Compound & Symmetry & Method & Spectral width of the hyperbolic regime [eV] & Interband ε$_2$ averaged over 800–2500 nm \\
\hline
hexagonal IrMgY & #189 & r²SCAN & 0.00 & 38 \\
rhombohedral Ga$_{15}$In$_2$Zn$_2$ & #166 & r²SCAN & 0.00 & 106 \\
tetragonal Ga$_2$AgPtCa & #129 & r²SCAN & 0.00 & 39 \\
monoclinic Zn$_5$Pt$_2$Y$_4$ & #10 & r²SCAN & 0.00 & 42 \\
monoclinic Zn$_3$AuZr & #11 & r²SCAN & 0.00 & 45 \\
orthorhombic AgCaGe & #44 & r²SCAN & 0.00 & 9.9 \\
CaPdGa3 & Cmcm & r²SCAN & 0.00 & 40 \\
Y2Pd3Al5 & Ibam & r²SCAN & 0.00 & 42 \\
orthorhombic Al$_2$Ga$_9$Ca$_3$ & #71 & r²SCAN & 0.00 & 37 \\
tetragonal Ga$_4$CuPt$_3$Ca$_2$ & #115 & r²SCAN & 0.00 & 49 \\
rhombohedral ordered Ta$_{0.75}$Nb$_{0.25}$S$_2$ & #166 & r²SCAN+rVV10 & 0.44 & 5.7 \\
tetragonal In$_2$Zn$_2$Ca & #139 & r²SCAN & 0.00 & 15 \\
tetragonal Rh$_4$BaP$_2$ & #136 & r²SCAN & 0.00 & 35 \\
tetragonal Cu$_4$Pd$_8$Y & #139 & r²SCAN & 0.00 & 39 \\
tetragonal TiZrLa & #129 & r²SCAN & 0.00 & 66 \\
tetragonal Sn$_3$AgBa & #107 & r²SCAN & 0.00 & 32 \\